DFT (LDA) run on orthorhombic LiAlSe2 in Aem2 finished: onset of the high-absorption region (α ≥ 10/μm) = 3.440 eV, reflectivity at 589 nm = 20.58 %, refractive index n (λ = 589 nm) = 2.661, extinction coefficient at 589 nm = 0.014, refractive index n (λ = 193 nm) = 2.185, extinction coefficient at 193 nm = 1.963